First-principles data

PbTa3S6 (P63/mcm), r2SCAN-relaxed structure by r²SCAN + Boltzmann transport with a constant relaxation time (remark: this method missed its lab check on Hall coefficients for a constant mean free path; so anisotropic that a polycrystal's value can lie far from the mean) => low-field ordinary Hall constant at 295 K for a field applied along the a direction (positive if hole-like) 6.32 ×10⁻¹⁰ m³/C, ordinary Hall resistivity per unit field ρH/B at 295 K for weak B along c (negative for electron-like conduction) 15.0 ×10⁻¹⁰ m³/C, direction-averaged ordinary low-field Hall coefficient RH at 295 K (negative for electrons) 9.21 ×10⁻¹⁰ m³/C
HBr adsorbed on bare bixbyite In2O3(111), coverage 0.56 per nm², intact by HSE06-D3//r²SCAN+rVV10 (remark: not checked against measurements; at best metastable, as a reacted form is lower in r2SCAN+rVV10) => adsorption energy (negative if bound) -0.49 eV
CH2C* on Si-terminated Mo5Si3(110) by rev-vdW-DF2 (remark: this method missed its lab check) => formation energy referenced to gas-phase CH4 and H2 1.94 eV
amorphous Al2O3 with 7.2 OH per nm², reaction Mo(CO)6 → Mo(CO)5* + CO at a full inhibitor layer of (dimethylamino)dimethyl(octyl)silane (bound by SiMe2(nOct)(NMe2) + H* → SiC10H23* + C2H7N; 2.7 per nm²), less one molecule per cell,, 1.11 nm² cell by ωB97M-V//r²SCAN+rVV10 (remark: not checked against measurements; one patch of a glass that a learned potential made; the separated products may be too high; the slab has a lower form) => ΔE, separated reactants → separated products 0.72 eV
Mo(110) (clean surface), tricarbonyl(trimethylenemethane)ruthenium adsorbed on a full inhibitor layer of pyridine (bound by pyridine → C5H4N* + ½ H2; 4.6 per nm²), 1.54 nm² supercell, gas pressure 10 Pa by transition-state theory on r²SCAN+rVV10 (remark: not checked against measurements; with estimated vibrations) => log10 of the equilibrium site occupancy (fraction of sites) by the intact molecule at 250 °C, neglecting reactions -9.6
amorphous InGaZnO4 (a-InGaZnO4), O atom (neighbours Ga at 1.91 Å (which has 4 O), Zn at 2.02 Å (4 O), In at 2.04 Å (5 O), In at 2.41 Å (6 O)), quenched sample no. 3, free of defects, convolved with a 1 eV broadening function, energies calibrated on the observed peak of ZnO by LAK with a full core hole on r²SCAN geometries (remark: such values missed their lab check; a learned potential made the glass) => leading-edge position of the O K-edge XAS at σ_abs = 0.25 Mb 531.87 eV, normalized first moment of the O K-edge XAS spectrum over 528–548 eV 538.46 eV, oxygen K-edge absorption peak energy (1st of 3 peaks) 533.6 eV, E_peak (O K-edge XAS, 2nd of 3 peaks) 537.6 eV, energy of the 3rd of 3 peaks in the O K-edge XAS spectrum 539.4 eV
gaseous MoCl3, name: molybdenum trichloride by PBE0-D3(BJ)//ωB97X-D3(BJ) (remark: not checked against measurements) => vertical ionization potential 9.18 eV, adiabatic ionization energy 8.98 eV, vertical first electron affinity 1.74 eV, AEA 2.40 eV, first VDE of the corresponding monoanion 3.07 eV
BCl3 adsorbed on fluorinated β-Ga2O3(010), with 2.9 terminal F and 8.7 bridging F per nm², coverage 0.73 per nm², intact by r²SCAN+rVV10 (remark: not checked against measurements; the surface is metastable, as it has a lower form) => adsorption energy (negative if bound) -1.56 eV